Crystal	Space group	Method	Result
CaZnAl3	I-4m2	DFT-r2SCAN	DOS(EF) 0.19 per eV per atom
CsCaCo₂Cl₈	P1̄	DFT-HSE06	computed minimum vertical gap between the valence and conduction bands 0.27 eV
Y₄Mo₂Al₃C₃	C2/c	DFT-r2SCAN	avg. Bader vol. (Y) 15.2 Å3; avg. Bader vol. (Mo) 17.4 Å3; avg. Bader vol. (Al) 24.6 Å3; avg. Bader vol. (C) 14.5 Å3
ScMg3In	R3m	DFT-r2SCAN	Re(ε) at 633 nm -8.9; imaginary part of the relative permittivity at 633 nm 23
C₁₁H₁₀N₄O₃	P1̄	r²SCAN with spin–orbit coupling	SOC-corrected r2SCAN band gap 2.60 eV
potassium vanadyl phosphate	P2₁2₁2₁	r²SCAN+U shifted to the HSE06 gap	optical absorption edge at 1 μm⁻¹ (direct transitions only) 4.52 eV; computed absorption onset relative to the band gap 0.05 eV; optical absorption edge at 10 μm⁻¹ (direct transitions only) 6.45 eV; absorption coefficient at 589 nm from direct transitions 0.00 per μm; maximum theoretical PV efficiency for a 0.5-micrometer-thick absorber (direct absorption only) 0.0 %
La₃ZnSn₃	C2/m	DFT-r2SCAN	bulk modulus B 58 GPa
Na2PbUO6	R3	DFT-r2SCAN	principal EFG component Vzz at the Pb site 1.63 ×10²¹ V/m²; Pb quadrupolar asymmetry parameter ηQ 0.00; principal EFG component Vzz at the U site -3.15 ×10²¹ V/m²; U quadrupolar asymmetry parameter ηQ 0.00
K3PdF6	P21/c	DFT-r2SCAN	ratio of bulk modulus to shear modulus 3.09; speed of longitudinal sound waves 4.09 km/s; vt 1.95 km/s; mean sound speed 2.19 km/s; Debye temperature 253 K; amorphous limit of the lattice thermal conductivity 0.67 W/(m K)
LiMgInO₃	Imm2	DFT-r2SCAN	shortest Mg–O bond length 2.11 Å; shortest Li–O bond length 2.13 Å; shortest In–O bond length 2.14 Å
RbY(TeO₃)₂	Pnma	DFT-r2SCAN	average electron effective mass 1.70 m0
Rb₃H₂(BH₄)	Cmc2₁	DFT-HSE06	computed minimum vertical gap between the valence and conduction bands 4.61 eV; computed band gap including spin-orbit coupling 4.51 eV